| compound | space group | functional | remark | result |
|---|---|---|---|---|
| tetragonal W₄Ag | I4/m | EAM (force field) | - | VRH shear modulus G 120.5 GPa; VRH-averaged elastic modulus E 312.1 GPa; second-order elastic constant C11 403.8 GPa; second-order elastic constant C12 160.0 GPa; second-order elastic constant C13 185.7 GPa; second-order elastic constant C33 418.9 GPa |
| tetragonal TiCu₄ | I4/m | PET-OMat-S (machine-learned potential) | - | VRH shear modulus G 47.70 GPa; VRH-averaged elastic modulus E 128.2 GPa; second-order elastic constant C11 176.2 GPa; second-order elastic constant C12 105.9 GPa; second-order elastic constant C13 124.1 GPa; second-order elastic constant C33 170.1 GPa |
| tetragonal LuMnNO | P4/mmm | PET-OMat-S (machine-learned potential) | not the ground state | VRH shear modulus G 102.9 GPa; VRH-averaged elastic modulus E 253.7 GPa; second-order elastic constant C11 287.8 GPa; second-order elastic constant C12 68.85 GPa; second-order elastic constant C13 93.92 GPa; second-order elastic constant C33 347.7 GPa |
| hexagonal KAgTe | P6̄m2 | vdW-DF3-opt2 | - | VRH shear modulus G 14.47 GPa; VRH-averaged elastic modulus E 36.90 GPa; second-order elastic constant C11 75.55 GPa; second-order elastic constant C12 37.47 GPa; second-order elastic constant C13 8.16 GPa |
| Al4PAs2Sb | R3m | PET-MAD-S 1.6 (machine-learned potential) | - | VRH shear modulus G 36.78 GPa; VRH-averaged elastic modulus E 92.89 GPa; second-order elastic constant C11 118.1 GPa; second-order elastic constant C12 40.45 GPa; second-order elastic constant C13 33.96 GPa; second-order elastic constant C33 135.0 GPa |
| hexagonal CaAg₂Sn₃ | P6/mmm | MACE-MPA-0 (machine-learned potential) | - | VRH shear modulus G 8.18 GPa; VRH-averaged elastic modulus E 23.09 GPa; second-order elastic constant C11 58.09 GPa; second-order elastic constant C12 35.77 GPa; second-order elastic constant C13 32.63 GPa; second-order elastic constant C33 77.93 GPa |
| orthorhombic LaNi₄Zn | Cmmm | MACE-MPA-0 (machine-learned potential) | - | VRH shear modulus G 49.31 GPa; VRH-averaged elastic modulus E 129.6 GPa; ν (Hill average) 0.314; polycrystalline longitudinal sound velocity 4.727 km s⁻¹; transverse elastic wave velocity in the polycrystal 2.460 km s⁻¹; θD from the mean sound velocity 333.0 K |
| rhombohedral NaGaIn₂F₆ | R3̄m | PET-MAD-S 1.6 (machine-learned potential) | - | VRH shear modulus G 18.25 GPa; VRH-averaged elastic modulus E 49.11 GPa; ν (Hill average) 0.345; polycrystalline longitudinal sound velocity 3.983 km s⁻¹; transverse elastic wave velocity in the polycrystal 1.935 km s⁻¹; θD from the mean sound velocity 263.3 K |
| tetragonal Cs₂FeF₅ | P4/mmm | PBEsol | - | VRH shear modulus G 13.08 GPa; VRH-averaged elastic modulus E 33.18 GPa; highest Γ-point phonon frequency of the simulation cell 493.3 1/cm; max. atomic spin moment ms 3.963 μ_B; ν (Hill average) 0.269; polycrystalline longitudinal sound velocity 3.195 km s⁻¹ |
| tetragonal MgCdSi₂As₄ | I4̄ | PET-MAD-S 1.6 (machine-learned potential) | - | VRH shear modulus G 32.50 GPa; VRH-averaged elastic modulus E 82.94 GPa; second-order elastic constant C11 96.80 GPa; second-order elastic constant C12 45.65 GPa; second-order elastic constant C13 48.97 GPa; second-order elastic constant C33 77.33 GPa |
| rhombohedral GaBiTe₂ | R3̄m | PBEsol | - | VRH shear modulus G 29.52 GPa; VRH-averaged elastic modulus E 70.97 GPa; second-order elastic constant C11 76.89 GPa; second-order elastic constant C12 13.30 GPa; second-order elastic constant C13 28.80 GPa; second-order elastic constant C33 61.81 GPa |
| hexagonal YZrCu₂Al₂ | P6̄m2 | PET-MAD-S 1.6 (machine-learned potential) | - | VRH shear modulus G 53.25 GPa; VRH-averaged elastic modulus E 132.5 GPa; second-order elastic constant C11 172.5 GPa; second-order elastic constant C12 57.12 GPa; second-order elastic constant C13 53.10 GPa; second-order elastic constant C33 118.4 GPa |
| triclinic Hf₂TaNb₅S₁₂ | P1 | PBEsol | - | VRH shear modulus G 46.02 GPa; VRH-averaged elastic modulus E 112.4 GPa; highest Γ-point phonon frequency of the simulation cell 426.2 1/cm; ν (Hill average) 0.221; polycrystalline longitudinal sound velocity 4.762 km s⁻¹; transverse elastic wave velocity in the polycrystal 2.850 km s⁻¹ |
| cubic CuAl₃ | Pm3̄n | PET-OMAD-S (machine-learned potential) | - | VRH shear modulus G 18.39 GPa; VRH-averaged elastic modulus E 51.48 GPa; second-order elastic constant C11 147.8 GPa; second-order elastic constant C12 54.60 GPa; second-order elastic constant C44 8.71 GPa; ν (Hill average) 0.400 |
| rhombohedral LiNbTeO₆ | R3 | PET-OMat-S (machine-learned potential) | - | VRH shear modulus G 89.79 GPa; VRH-averaged elastic modulus E 212.7 GPa; second-order elastic constant C11 216.3 GPa; second-order elastic constant C12 21.69 GPa; second-order elastic constant C13 77.29 GPa; second-order elastic constant C33 240.2 GPa |
| tetragonal BaRh₂Sb₂ | I4/mmm | SevenNet-l3i5 (machine-learned potential) | doubtful: it relaxed to a cell whose proportions differ from the given one's by over 8% | VRH shear modulus G 13.25 GPa; VRH-averaged elastic modulus E 36.99 GPa; second-order elastic constant C11 105.2 GPa; second-order elastic constant C12 42.23 GPa; second-order elastic constant C13 53.56 GPa; second-order elastic constant C33 56.13 GPa |